Crystal	Space group	Method	Stacking period per layer in the parent crystal [Å]	Shortest interlayer contact [Å]
C14H10Au2CuN6	P21/c, monoclinic	r2SCAN+rVV10	3.59	2.83
ordered ZrTe1.5Se0.5	P-3m1, trigonal	r2SCAN+rVV10	6.69	3.83
C3H6MnN4O4	Pca21, orthorhombic	r2SCAN+rVV10	4.05	1.72
Ag2As2Se5	C2/m	r2SCAN+rVV10	9.37	3.66
diarsenic trisulfide	P-1, triclinic	r2SCAN+rVV10	4.87	3.44
C16H16CoN2O4	P-1	r2SCAN+rVV10	8.03	2.11
CePu3Br8 (cerium plutonium bromide)	C2/m, monoclinic	r2SCAN+rVV10	6.53	3.87
Nb2NiS5 (niobium nickel sulfide)	Cmcm, orthorhombic	r2SCAN+rVV10	6.07	3.59